DFT results

When CdAlGaSe4 (I-4) is calculated with PBEsol+D3, the hole eff. mass (directional harmonic avg.) is 0.294 m0 and the excess enthalpy over a mechanical mixture of I-4 CdGa2Se4 and I-4 CdAl2Se4 is 0.291 meV per atom.
When ordered In0.5Ga0.5S0.5Se0.5 (R3m) is calculated with PBE+D3(BJ), the hole eff. mass (directional harmonic avg.) is 0.249 m0.
We ran rVV10 on InSbSe3 (R3m) and found that its hole eff. mass (directional harmonic avg.) is 0.364 m0.
We ran PBE+D3 on ordered In0.5Ga0.5Se0.5Te0.5 (R3m) and found that its hole eff. mass (directional harmonic avg.) is 0.127 m0.
We ran DFT-r2SCAN on Hg2ZnTe3 (Imm2) (remark: doubtful: the gap is so narrow that the bands may be inverted) and found that its hole eff. mass (directional harmonic avg.) is 0.054 m0.
When Sc3InGa2N6 (C2/m) is calculated with DFT-PBEsol (remark: doubtful), the hole eff. mass (directional harmonic avg.) is 0.598 m0.
When LiVF3 (R3c) is calculated with DFT-PBEsol, the hole eff. mass (directional harmonic avg.) is 4.335 m0.
When ordered Cd0.8Zn0.2S0.6Se0.4 (Cm) is calculated with DFT-PBE, the hole eff. mass (directional harmonic avg.) is 0.278 m0.
When SnGeSSe3 (Pm) is calculated with SCAN, the hole eff. mass (directional harmonic avg.) is 0.547 m0.
We ran DFT (LDA) on ordered CsPbBr1.5Cl1.5 (Fmmm) and found that its hole eff. mass (directional harmonic avg.) is 0.148 m0.
When a 2D slab of WTeS (C2/m) (2 layers) is calculated with PBE+D3(BJ), the hole eff. mass (directional harmonic avg.) is 1.533 m0.
We ran PBEsol+D3(BJ) on ordered Ge2Sn0.5Si0.5N4 (Pm) (remark: doubtful) and found that its hole eff. mass (directional harmonic avg.) is 5.665 m0.
When Ba4SnPb3S8 (P1) is calculated with DFT (LDA), the hole eff. mass (directional harmonic avg.) is 0.481 m0 and the excess enthalpy over a mechanical mixture of P21/c BaSnS2 and P21/c BaPbS2 is 6.717 meV per atom.
When a 2D slab of ordered Hf0.75Zr0.25Se2 (P-3m1) (1 layer) is calculated with PBE+D3(BJ), the hole eff. mass (directional harmonic avg.) is 0.173 m0.
When Cs2Ni2PdSe4 (C2/m) is calculated with DFT-PBE (remark: doubtful), the hole eff. mass (directional harmonic avg.) is 1.757 m0.
When AlNbO4 (Cmc21) is calculated with DFT-r2SCAN (remark: doubtful), the hole eff. mass (directional harmonic avg.) is 1.387 m0.
When KNaTeO3 (P3) is calculated with DFT-r2SCAN, the hole eff. mass (directional harmonic avg.) is 1.976 m0.
We ran revTPSS on ordered Cs2Te0.5Se2.5 (Cm) and found that its hole eff. mass (directional harmonic avg.) is 2.402 m0.
We ran DFT-PBEsol on Al6As2PSb3 (P31m) (remark: doubtful: the gap is so narrow that the bands may be inverted) and found that its hole eff. mass (directional harmonic avg.) is 0.241 m0.
We ran revPBE on Sc4AlGaN6 (Cm) and found that its hole eff. mass (directional harmonic avg.) is 0.464 m0 and its excess enthalpy over a mechanical mixture of Cmc21 Sc2AlN3 and Cmc21 Sc2GaN3 is 2.793 meV per atom.
When HfZrSe4 (C2/m) is calculated with DFT (LDA) (remark: doubtful: the gap is so narrow that the bands may be inverted), the hole eff. mass (directional harmonic avg.) is 0.258 m0.
We ran DFT-PBEsol on Na2LiS3 (Amm2) and found that its hole eff. mass (directional harmonic avg.) is 0.873 m0.
When Mo2WSe3Te3 (Cm) is calculated with r²SCAN+D3(BJ), the hole eff. mass (directional harmonic avg.) is 1.219 m0 and the excess enthalpy over a mechanical mixture of R3m MoSeTe and R3m WSeTe is -2.091 meV per atom.
When K3Ag6NbP2S12 (I222) is calculated with DFT-PBE, the hole eff. mass (directional harmonic avg.) is 0.599 m0 and the excess enthalpy over a mechanical mixture of I-42m KAg2PS4 and I-42m KAg2NbS4 is 1.751 meV per atom.